Computed values

r2SCAN meta-GGA run on amorphous InGaZnO4 quenched at 270 K/ps, O atom (bonded to 2 In and 1 Ga; 2.47 Å from the defect) at an O vacancy (charge +2; the missing O was bonded to 3 In and 1 Ga; nearest metals In at 2.0 Å, In at 2.2 Å, Ga at 2.8 Å, In at 2.8 Å and In at 3.5 Å) (remark: not checked against measurements; a learned potential made the glass; the structure isn't a minimum in HSE06; includes a lasting rearrangement of the glass; without the cell's charged background, about 0.2 eV higher per unit of positive charge; with the core hole its sign may differ) finished: initial-state O 1s binding energy relative to the average for oxygen in the defect-free film = 0.27 eV, O 1s BE shift (initial state only, same atom, defective minus pristine) = 0.04 eV
r²SCAN+rVV10 run on vacuum-separated HfO2 (100) slab containing 8 cation planes and constructed from the non-centrosymmetric orthorhombic structure (space group Pca2_1), polar axis ∥ c, double-sided H2O adsorption at 2 per 25 Å² per face (remark: not checked against measurements) finished: mean cation–H2O bond distance for 1-fold coordinated H2O at the surface = 2.30 Å, mean QTAIM charge of surface H2O with 1 nearest-neighbour cation = 0.02 e
PBEsol ΔSCF on r²SCAN+rVV10 geometries run on α-cristobalite SiO2(101) with 4.9 single silanols per nm², C atom (in C2H6GaO; bonded to 3 H and C) of the adsorbed product of the step O-GaEt2* + H2O → O-GaEt(OH)* + C2H6 (earlier: GaEt3 binds at O-H and loses Et as C2H6), coverage 0.61 per nm² (remark: its lab check passed, but had no case like this; the product may have lower forms) finished: C 1s binding energy (referenced to the vacuum level of the adsorbate-free surface, calibrated to one measured line) = 290.23 eV
HSE06-D3(BJ)//r²SCAN+rVV10 with a ωB97M-V cluster correction run on Si(111) with one Cl on each top Si atom, etch step H(g) → H (on its neighbour Si), with none of the surface's bonds parted (the first reaction of H• near the Si-Si back bond of (*Si)3SiCl), A = 1.15 nm² per surface cell (remark: not checked against measurements) finished: ΔE_ads before reaction (negative if bound) = 0.00 eV, ΔE_rxn (separated reactants → product) = -0.16 eV
r2SCAN meta-GGA run on W (tungsten), substitutional Pd dopant (PdW) (remark: the same calculation in PBEsol missed its lab check) finished: one third of the trace of the isotropic elastic dipole tensor, Tr(P)/3 (positive if the defect expands the lattice) = -1.2 eV
B3LYP-D4/C-PCM run on TS3 for Si–N cleavage in Si(NH2)2(OH)-NHSiH3 (Si3N4 cluster model) by H2SO4 in water, 3 further explicit waters, etchant at 1 mol/L, its parts already together, associative path; at this point: Si-O breaks and H transfer finished: interatomic distance r(Si-N) for the bond to the departing group = 1.747 Å, magnitude of the imaginary wavenumber = 492 cm⁻¹
LAK ΔSCF on r²SCAN geometries run on amorphous In-Ga-Zn oxide (In:Ga:Zn = 2:1:1), In atom (neighbours O at 2.03, 2.05, 2.07, 2.19 and 2.52 Å; nearest metal Ga at 3.07 Å; 3.07 Å from the defect) at interstitial H (charge +1; as a hydroxyl; nearest metals Zn at 2.5 Å, In at 2.5 Å, In at 2.6 Å, Ga at 2.7 Å and In at 3.1 Å) (remark: not checked against measurements; a learned potential made the glass; without the cell's charged background, about 0.2 eV higher per unit of positive charge) finished: In 3d BE shift vs. mean In BE of the defect-free film = 0.46 eV
harmonic transition-state theory on optB88-vdW//rev-vdW-DF2 run on reaction NiI* → Ni* + I* on the Ni/Si-terminated NiSi(111) surface (remark: the same calculation in rev-vdW-DF2 missed its lab check on barriers) finished: log10 of the forward rate coefficient in s⁻¹ at 200 °C = 7.7, log10 of the forward rate coefficient in s⁻¹ at 300 °C = 8.5, log10 of the forward rate coefficient in s⁻¹ at 400 °C = 9.0, 300 °C reverse rate constant per site at unit coverages, log10(k/s⁻¹) = 9.3
r²SCAN+rVV10 run on orthorhombic antipolar Hf0.5Zr0.5O2 (space group No. 61, Pbca) containing titanium on 6.25% of its cation sites, +3% biaxial strain relative to the polar phase's (001) plane, lowest-energy orientation for this phase, one Hf15Zr15Ti2O64 SQS cell finished: effective coordination number around Ti = 5.9, average bond length of Ti = 2.046 Å, effective coordination number around Hf = 6.8, average bond length of Hf = 2.154 Å, effective coordination number around Zr = 6.8, average bond length of Zr = 2.166 Å
r2SCAN meta-GGA run on amorphous oxide of In and Zn in the atomic ratio 2:1, O atom (of a hydroxyl; neighbours In at 2.13 Å (which has 6 O), In at 2.22 Å (6 O); H at 0.991 Å; 0.99 Å from the defect) at interstitial H (charge -1; as a hydroxyl; nearest metals In at 2.6 Å, Zn at 2.7 Å, In at 2.7 Å, In at 2.7 Å and Zn at 2.8 Å) (remark: not checked against measurements; a learned potential made the glass; it may ionize in a larger cell; metals trap two of the electrons, and in HSE06 such forms are almost never as stable as charge +1; without the cell's charged background, about 0.2 eV higher per unit of positive charge; with the core hole its sign may differ) finished: initial-state O 1s binding energy relative to the average for oxygen in the defect-free film = 0.01 eV, O 1s BE shift (initial state only, same atom, defective minus pristine) = 0.24 eV
r²SCAN on r²SCAN+rVV10 geometries run on bare Ru(0001) surface, I atom (bonded to 3 Ru of the surface) of reacted TiI4 (split into I3Ti (on Ru) and I (on Ru)), 0.99 nm⁻² coverage (remark: other products may be lower) finished: ground-state Bader charge of I = -0.25 e, atoms-in-molecules (AIM) charge on I with the core vacancy present and its charge counted = 0.03 e, core-hole-induced increase in the adsorbate's Bader electron count (overestimates CT) = 0.81
r2SCAN meta-GGA run on asymmetric Σ9 (111)/(-1-15) grain boundary in FCC Ir with tilt axis [1-10] (remark: this method missed its lab check) finished: EGB = 1.493 J/m2, interface excess volume per area = 0.27 Å
HSE06 (relaxed in HSE06) run on substitutional nitrogen impurity (N_O) in amorphous In2O3, at an O position whose bonds to In were 2.12, 2.15, 2.17 and 2.47 Å long before the defect was created (remark: a learned potential made the glass; not checked against measurements, and a related check on crystals missed; one site in one model) finished: V_O filling energy per ½N2 (charge 0 vacant, -1 occupied, εF at the CBM, negative if energy is released) = 1.07 eV, V_O filling energy per ½N2 (charge +2 vacant, -1 occupied, εF at the CBM, negative if energy is released) = 1.80 eV
optB88-vdW//rev-vdW-DF2 run on *RhCl(PF3)2 → *Rh(PF3)2 + *Cl over Rh(211) (remark: the same calculation in rev-vdW-DF2 missed its lab check; a bond is so stretched that an adsorbate may be little more than its pieces; it probably has a faster way to split) finished: Ea from the adsorbed reactant = 0.07 eV
r²SCAN-D4//ωB97X-D3(BJ) run on gas-phase dissociative electron attachment e⁻ + AsMe2 → AsMe + CH3⁻ (remark: not checked against measurements) finished: thermochemical onset at 0 K = 2.52 eV
ωB97M-V/SMD//B3LYP-D4 run on aqueous-phase reaction of F⁻/NH4⁺ with the low-k OSG model cluster Si(CH3)3–OSiH3 that breaks the Si–O bond, 3 additional explicit water molecules, 1 M preassociated etchant, direct pathway without an adduct, not the lowest pathway found (remark: this method missed its lab check) finished: ΔG‡ at 25 °C (maximum rise in G from the reactants or any prior minimum) = 83.2 kJ/mol